Simulation summary

sodalite-type Ca4Al6O13 was studied in r2SCAN, where its √⟨u²⟩ per Cartesian component for Ca at 0 K equals 0.050 Å, its √⟨u²⟩ per Cartesian component for Al at 0 K equals 0.045 Å and its √⟨u²⟩ per Cartesian component for O at 0 K equals 0.060 Å.
Within r2SCAN, Ba3Sc2O5F2 in I4/mmm is found to have a √⟨u²⟩ per Cartesian component for Ba at 0 K of 0.037 Å, a √⟨u²⟩ per Cartesian component for Sc at 0 K of 0.039 Å, a √⟨u²⟩ per Cartesian component for O at 0 K of 0.061 Å and a √⟨u²⟩ per Cartesian component for F at 0 K of 0.075 Å.
CeSiBO5 in P3_1 was studied in r2SCAN+U, where its √⟨u²⟩ per Cartesian component for Ce at 0 K equals 0.032 Å, its √⟨u²⟩ per Cartesian component for Si at 0 K equals 0.040 Å, its √⟨u²⟩ per Cartesian component for B at 0 K equals 0.050 Å and its √⟨u²⟩ per Cartesian component for O at 0 K equals 0.055 Å.
CsAuTe in Pmma was studied in r2SCAN+rVV10, where its √⟨u²⟩ per Cartesian component for Cs at 0 K equals 0.052 Å, its √⟨u²⟩ per Cartesian component for Au at 0 K equals 0.044 Å and its √⟨u²⟩ per Cartesian component for Te at 0 K equals 0.046 Å.
Within r2SCAN+rVV10, KScTeSe in R3m is found to have a √⟨u²⟩ per Cartesian component for K at 0 K of 0.061 Å, a √⟨u²⟩ per Cartesian component for Sc at 0 K of 0.049 Å, a √⟨u²⟩ per Cartesian component for Te at 0 K of 0.039 Å and a √⟨u²⟩ per Cartesian component for Se at 0 K of 0.044 Å.
Within r2SCAN, Mg2HgZnS4 in I-42m is found to have a √⟨u²⟩ per Cartesian component for Mg at 0 K of 0.060 Å, a √⟨u²⟩ per Cartesian component for Hg at 0 K of 0.044 Å, a √⟨u²⟩ per Cartesian component for Zn at 0 K of 0.049 Å and a √⟨u²⟩ per Cartesian component for S at 0 K of 0.053 Å.
Within r2SCAN+rVV10, rock salt SrPo is found to have a √⟨u²⟩ per Cartesian component for Sr at 0 K of 0.047 Å and a √⟨u²⟩ per Cartesian component for Po at 0 K of 0.038 Å.
Within r2SCAN, MgRuSbO6 in P4_2nm is found to have a √⟨u²⟩ per Cartesian component for Mg at 0 K of 0.049 Å, a √⟨u²⟩ per Cartesian component for Ru at 0 K of 0.029 Å, a √⟨u²⟩ per Cartesian component for Sb at 0 K of 0.029 Å and a √⟨u²⟩ per Cartesian component for O at 0 K of 0.053 Å.
γ-CuMoO4 in P-1 was studied in r2SCAN, where its √⟨u²⟩ per Cartesian component for Cu at 0 K equals 0.042 Å, its √⟨u²⟩ per Cartesian component for Mo at 0 K equals 0.034 Å and its √⟨u²⟩ per Cartesian component for O at 0 K equals 0.062 Å.
Within r2SCAN, full-Heusler Co2MnSb is found to have a √⟨u²⟩ per Cartesian component for Co at 0 K of 0.039 Å, a √⟨u²⟩ per Cartesian component for Mn at 0 K of 0.040 Å and a √⟨u²⟩ per Cartesian component for Sb at 0 K of 0.031 Å.
Within r2SCAN, Ba3MgSi2O8 in P-3 is found to have a √⟨u²⟩ per Cartesian component for Ba at 0 K of 0.037 Å, a √⟨u²⟩ per Cartesian component for Mg at 0 K of 0.052 Å, a √⟨u²⟩ per Cartesian component for Si at 0 K of 0.041 Å and a √⟨u²⟩ per Cartesian component for O at 0 K of 0.063 Å.
Within r2SCAN, K2TcF6 in P-3m1 is found to have a √⟨u²⟩ per Cartesian component for K at 0 K of 0.064 Å, a √⟨u²⟩ per Cartesian component for Tc at 0 K of 0.039 Å and a √⟨u²⟩ per Cartesian component for F at 0 K of 0.072 Å.
Within r2SCAN, Sm4Si2O7S3 in I4_1/amd is found to have a √⟨u²⟩ per Cartesian component for Sm at 0 K of 0.033 Å, a √⟨u²⟩ per Cartesian component for Si at 0 K of 0.040 Å, a √⟨u²⟩ per Cartesian component for O at 0 K of 0.056 Å and a √⟨u²⟩ per Cartesian component for S at 0 K of 0.054 Å.
Zn3WN4 in Pmn21 was studied in r2SCAN, where its √⟨u²⟩ per Cartesian component for Zn at 0 K equals 0.042 Å, its √⟨u²⟩ per Cartesian component for W at 0 K equals 0.026 Å and its √⟨u²⟩ per Cartesian component for N at 0 K equals 0.052 Å.
Within r2SCAN+rVV10, Be2(BO3)(OH)·H2O in P1 is found to have a √⟨u²⟩ per Cartesian component for Be at 0 K of 0.059 Å, a √⟨u²⟩ per Cartesian component for H at 0 K of 0.127 Å, a √⟨u²⟩ per Cartesian component for B at 0 K of 0.051 Å and a √⟨u²⟩ per Cartesian component for O at 0 K of 0.059 Å.
Within r2SCAN, ordered W0.75Mo0.25 in P4/mmm is found to have a √⟨u²⟩ per Cartesian component for W at 0 K of 0.025 Å and a √⟨u²⟩ per Cartesian component for Mo at 0 K of 0.029 Å.
black dioptase (CuSiO3) was studied in r2SCAN, where its √⟨u²⟩ per Cartesian component for Cu at 0 K equals 0.041 Å, its √⟨u²⟩ per Cartesian component for Si at 0 K equals 0.042 Å and its √⟨u²⟩ per Cartesian component for O at 0 K equals 0.057 Å.
Rh2Al9 in P2_1/c was studied in r2SCAN, where its √⟨u²⟩ per Cartesian component for Rh at 0 K equals 0.032 Å and its √⟨u²⟩ per Cartesian component for Al at 0 K equals 0.056 Å.
Within r2SCAN, CaMgP2O7 in P-1 is found to have a √⟨u²⟩ per Cartesian component for Ca at 0 K of 0.053 Å, a √⟨u²⟩ per Cartesian component for Mg at 0 K of 0.052 Å, a √⟨u²⟩ per Cartesian component for P at 0 K of 0.040 Å and a √⟨u²⟩ per Cartesian component for O at 0 K of 0.058 Å.
CaCd2P2 in P-3m1 was studied in r2SCAN, where its √⟨u²⟩ per Cartesian component for Ca at 0 K equals 0.054 Å, its √⟨u²⟩ per Cartesian component for Cd at 0 K equals 0.043 Å and its √⟨u²⟩ per Cartesian component for P at 0 K equals 0.051 Å.
Within r2SCAN, V4Fe2Si5 in Ibam is found to have a √⟨u²⟩ per Cartesian component for V at 0 K of 0.040 Å, a √⟨u²⟩ per Cartesian component for Fe at 0 K of 0.039 Å and a √⟨u²⟩ per Cartesian component for Si at 0 K of 0.045 Å.
ZnO in R3m was studied in r2SCAN, where its √⟨u²⟩ per Cartesian component for Zn at 0 K equals 0.043 Å and its √⟨u²⟩ per Cartesian component for O at 0 K equals 0.054 Å.
Within r2SCAN+rVV10, TlTbS2 in R-3m is found to have a √⟨u²⟩ per Cartesian component for Tl at 0 K of 0.045 Å, a √⟨u²⟩ per Cartesian component for Tb at 0 K of 0.035 Å and a √⟨u²⟩ per Cartesian component for S at 0 K of 0.052 Å.
BaZn3(BO3)2F2 in P-3 was studied in r2SCAN, where its √⟨u²⟩ per Cartesian component for Ba at 0 K equals 0.040 Å, its √⟨u²⟩ per Cartesian component for Zn at 0 K equals 0.042 Å, its √⟨u²⟩ per Cartesian component for B at 0 K equals 0.053 Å, its √⟨u²⟩ per Cartesian component for O at 0 K equals 0.057 Å and its √⟨u²⟩ per Cartesian component for F at 0 K equals 0.068 Å.